Computed values

We ran r2SCAN meta-GGA on an In atom (bonded to 5 O; to 4 O without the defect; 3.40 Å from the defect) at an O vacancy (charge +2; the missing O was bonded to 1 In, 1 Ga and 1 Zn; nearest metals Zn at 2.2 Å, Ga at 3.0 Å, Zn at 3.4 Å, In at 3.4 Å and Zn at 3.4 Å) in InGaZnO<sub>4</sub> in a low-density amorphous state at 5.24 g/cm³ (remark: such values missed their lab check, which had only other elements; a learned potential made the glass; the structure isn't a minimum in HSE06; includes a lasting rearrangement of the glass) and found that its QCC C_Q for In-115 is 244 MHz and its asymmetry η<sub>Q</sub> of the quadrupole coupling tensor is 0.32.